optB88-vdW//rev-vdW-DF2 run on CCHCHCHCHCC on the (10-15) surface of ruthenium (remark: the same calculation in rev-vdW-DF2 missed its lab check) finished: formation energy w.r.t. CH4(g) + H2(g) = 6.09 eV
LAK on r²SCAN geometries run on InGaZnO4 (amorphous, quench rate = 270 K/ps), O atom (neighbours Ga at 1.87 Å (which has 4 O), Zn at 1.94 Å (3 O), In at 2.11 Å (4 O); 2.48 Å from the defect) at an O vacancy holding one H (charge 0; as H on metal; the missing O was bonded to 2 In and 2 Zn; nearest metals Zn at 1.7 Å, Zn at 1.7 Å, In at 2.7 Å, Ga at 3.0 Å and In at 3.2 Å) (remark: a learned potential made the glass; the structure isn't a minimum in HSE06; it may ionize in a larger cell; this form is never the stable one in HSE06) finished: integrated s spin density within the atom's PAW sphere = 0.006 electrons, on-site p spin magnetisation within the PAW radius = 0.064 electrons
r²SCAN+rVV10 run on otherwise H-passivated Si(110) surface, reaction Ga(CH3)3(g) → Ga(CH3)2* + CH3* (dissociative adsorption) at two top atoms that surface each other across a trough (bare Si and bare Si), surface cell area 1.25 nm² finished: ΔZPE_ads before reaction = 0.00 eV, ΔZPE of reaction (separated reactants → product) = 0.05 eV
HSE06 on r²SCAN+rVV10 geometries run on 180° ferroelectric domain wall lying in the (21-30) plane of wurtzite Ga0.935Sc0.065N, kinked IDB*, kink spacing 2½ cells, migrating by kink motion, single random configuration of 216 sites (remark: not checked against measurements) finished: domain-wall energy = 307 mJ/m²
r2SCAN meta-GGA run on monoclinic HfO2 (P21/c), interstitial Ta, net spin 0 μB at charge +3 and 1 μB at charge +2 (remark: the spin is unsure; a lower electronic state was found; such values missed their lab check) finished: emission FWHM at 0 K for electron capture in charge state +3 = 0.46 eV
scalar-relativistic CCSD(T) run on an isolated pair of neutral Mg and Mn atoms, lowest electronic state found, spin-unrestricted (remark: unlike r2SCAN's) finished: number of excess majority-spin electrons at a distance of 1.1 Å = 3
ωB97M-V//PBE0-D3(BJ) run on gas-phase reaction AsH2(nPr) → AsH2 + nPr finished: enthalpy of bond dissociation at 298 K = 253.6 kJ mol⁻¹, free energy change ΔG for the reaction at 298 K, 1 bar = 200 kJ mol⁻¹, free energy change ΔG for the reaction at 500 K, 1 bar = 164 kJ mol⁻¹, free energy change ΔG for the reaction at 700 K, 1 bar = 127 kJ mol⁻¹
HSE06 on r²SCAN geometries run on amorphous indium gallium oxide with an atomic In:Ga ratio of 3:1, O atom (bonded to 4 In; 3.46 Å from the defect) at interstitial H (charge +1; as a hydroxyl; nearest metals In at 2.6 Å, In at 2.6 Å, Ga at 2.8 Å, In at 2.8 Å and In at 3.2 Å) (remark: such values missed their lab check; a learned potential made the glass; includes a lasting rearrangement of the glass) finished: nuclear quadrupole coupling constant C_Q of ¹⁷O = 2.01 MHz
transition-state theory with Eckart tunneling on ωB97M-V//ωB97X-D3(BJ) run on exchange reaction PtCl2(CO)2(g) + Al(CH3)3(g) → Pt(CH3)Cl(CO)2(g) + Al(CH3)2Cl(g) (remark: not checked against measurements; overstated, as the saddle lies below the reactants) finished: decadic logarithm of the fraction of reactive collisions in the infinite-pressure limit at 100 °C = -6.0, decadic logarithm of the fraction of reactive collisions in the infinite-pressure limit at 200 °C = -6.0, decadic logarithm of the fraction of reactive collisions in the infinite-pressure limit at 300 °C = -5.9, decadic logarithm of the fraction of reactive collisions in the infinite-pressure limit at 400 °C = -5.9
r²SCAN-D4//ωB97X-D3(BJ) run on gas-phase ion-pair formation e⁻ + AlCl(NMe2)2 → AlCl(NMe2)⁺ + NMe2⁻ + e⁻ (remark: not checked against measurements) finished: 0 K thermochemical threshold energy = 10.41 eV
HSE06 on r²SCAN geometries run on amorphous In-Ga-Zn-O (In:Ga:Zn = 4:1:1), O atom (bonded to 3 In and 1 Zn at 2.06 to 2.39 Å), no defects, quench #2 (remark: such values missed their lab check; a learned potential made the glass) finished: nuclear quadrupole coupling constant C_Q of ¹⁷O = 3.31 MHz
PBEsol + Boltzmann transport with a constant relaxation time run on CaZnGe (P63/mmc), r2SCAN structure (remark: the same calculation in r2SCAN missed its lab check on Hall coefficients for a constant mean free path; the mean Hall coefficient's sign depends on the scattering that is assumed) finished: ordinary low-field Hall coefficient RH for B ∥ a at 295 K (negative for electrons) = 16.0 ×10⁻¹⁰ m³/C, low-field ordinary Hall coeff. (295 K, B ∥ c, n-type negative) = 151 ×10⁻¹⁰ m³/C, ordinary RH at 295 K (low-field limit, directional average, negative if electron-like) = 60.8 ×10⁻¹⁰ m³/C
r2SCAN meta-GGA run on amorphous gallium zinc oxide with an atomic Ga:Zn ratio of 1:5, O atom (bonded to 1 Ga and 3 Zn; 3.43 Å from the defect) at interstitial H (charge +1; as a hydroxyl; nearest metals Ga at 2.3 Å, Zn at 2.6 Å, Ga at 2.7 Å, Zn at 2.9 Å and Zn at 3.1 Å) (remark: not checked against measurements; a learned potential made the glass; without the cell's charged background, about 0.2 eV higher per unit of positive charge; with the core hole its sign may differ) finished: initial-state ΔBE(O 1s) vs. the O mean in the defect-free film = 0.33 eV, initial-state chemical shift of the O 1s XPS binding energy from the same atom's defect-free value = 0.13 eV
r²SCAN-D4//ωB97X-D3(BJ) run on gas-phase dissociation YMe2(OH) → YMe2 + OH (remark: not checked against measurements) finished: bond dissociation energy at 0 K = 5.23 eV
rev-vdW-DF2 run on an adlayer of iPr-amd on Cu(111), 1.41 nm² cell, iPr-amd: N,N'-diisopropylacetamidinate (remark: the surface itself rearranges; at best metastable in rev-vdW-DF2; a forced packing, past saturation) finished: surface work function at 2.8 adsorbates/nm² = 3.13 eV, Δq_Bader per adsorbate (mean, negative for electron gain) at 2.8 nm⁻² = -0.53 e
LAK run on H_i in an a-SiO2 stack between TaN(001) electrodes with 4.0 O/nm² in excess, separation of 1.6 Å from the electrode's top atomic plane facing interface 1, areal concentration 8.0×10¹³ cm⁻² (remark: one site in one model; not checked against measurements) finished: formation energy at the metal gate Fermi level, chemical potential from H2 molecules = -0.03 eV
LAK + Boltzmann transport with a constant mean free path run on CsCl-type CaTl (Pm-3m), r2SCAN structure (remark: not checked against measurements) finished: transverse orbital magnetoresistance Δρ/ρ at Bλ = 100 T nm (averaged over three axes) = 1.4 %, transverse orbital magnetoresistance Δρ/ρ at Bλ = 1000 T nm (averaged over three axes) = 28 %, orbital magnetoresistance with field parallel to current (average of three axes, B times mean free path = 100 T nm) = 0.20 %, orbital magnetoresistance with field parallel to current (average of three axes, B times mean free path = 1000 T nm) = 2.9 %
r²SCAN with semicore states run on amorphous In-Ga-Zn-O (In:Ga:Zn = 1:1:2), In atom (bonded to 5 O at 2.08 to 2.21 Å), no defects, quench #2 (remark: such values missed their lab check, which had only other elements; a learned potential made the glass) finished: ¹¹⁵In NMR quadrupolar coupling parameter C_Q = -120 MHz
GGA-PBEsol run on bare α-Al2O3(0001), band of the C-H stretch of CH3 bonded to N (the highest in wavenumber of 3 such; one mode per cell) at the reacting site after the step SiMe3(NMe2) → SiMe3* + NMe2*, 1.4 nm² cell (remark: such values missed their lab check in r2SCAN+rVV10; the product may have lower forms) finished: ν̃_harm = 2988 cm⁻¹
RPBE//r²SCAN+rVV10 run on Ge(100) slab with O surface coverage of 12.5 atoms per square nanometre, built from the bare p(2×2) surface with buckled dimers, surface unit cell of 1.28 nm² (remark: a rebuilt layer, which a real surface needn't reach; r2SCAN+rVV10 missed its lab check on level shifts) finished: shift of the vacuum level from the unmodified surface, relative to the potential deep in the slab = 0.16 eV
RPBE ΔSCF on r²SCAN+rVV10 geometries run on bare RuAl(110), O atom (bonded to Ru, and to Al and 2 Ru of the surface; one of 4 alike) of intact adsorbed RuO4, coverage 1.00 per nm² (remark: not checked against measurements; partly dissociated, with a bond stretched by over 18%; at best metastable, as a reacted form is lower) finished: O 1s binding energy shift relative to O bonded to Ru in gas-phase RuO4 (work function of the adsorbate-free surface added) = -4.36 eV
RPBE//rev-vdW-DF2 run on SiCl3CH3(a) → CH3(a) + SiCl3(a) at the Si-terminated NbSi2(10-12) surface (remark: not checked against measurements) finished: ΔE of reaction with adsorbates at infinite separation = 0.02 eV
LAK on r²SCAN geometries run on amorphous In-Ga-Zn-O (In:Ga:Zn = 2:3:1), Ga atom (with a share of the trapped electrons; neighbours O at 1.95, 1.98 and 2.02 Å; nearest metal In at 2.84 Å; 4.28 Å from the defect) at an O vacancy holding one H (charge -1; as H on metal; the missing O was bonded to 1 In and 2 Ga; nearest metals Ga at 1.6 Å, Ga at 2.2 Å, In at 2.5 Å, Ga at 2.7 Å and Ga at 3.5 Å) (remark: such values missed their lab check; a learned potential made the glass; it may ionize in a larger cell; metals trap two of the electrons, and in HSE06 such forms are almost never as stable as charge +1) finished: C_Q (e²qQ/h) of ⁷¹Ga = -20.7 MHz, asymmetry parameter η of the electric field gradient tensor = 0.54
r2SCAN meta-GGA run on beta-gallium oxide, interstitial N atom (N_i), overall spin moment 2 μB when the defect charge is +1, 1 μB when it is 0, metastable arrangement when it is +1 (remark: such barriers missed their lab check, and real ones can be far lower) finished: Marcus barrier for electron capture in charge state +1 = 0.04 eV